* aqueous conversion of [Ni(C3H4N2)3(H2O)3]²⁺ (octahedral, triplet, ligand bound by 3 ring N, protonated at ring N ×3) to [Ni(C3H4N2)3(H2O)2]²⁺ (square pyramidal, triplet, ligand bound by 3 ring N, protonated at ring N ×3), balanced by liquid water; ligand, in any protonation state: imidazole: ωB97M-V/SMD//B3LYP-D4 with no outer waters (remark: not checked against measurements) standard Gibbs energy difference (products − reactants) at 25 °C 19.0 kJ/mol
* Si–O bond cleavage in Si(OSiH<sub>3</sub>)F<sub>2</sub>-OSiH<sub>3</sub> (a cluster model of SiO<sub>2</sub>) by F⁻ in aqueous solution, extra explicit H2O: 2, etchant: 1 M, path: second alternative to the lowest found, mechanism: associative: PBE0-D3(BJ)/SMD//B3LYP-D4 (remark: this method missed its lab check; rough, as a constrained structure stands in for a saddle) Gibbs free energy barrier at 25 °C (largest rise from the reactants or any preceding minimum) 62.5 kJ/mol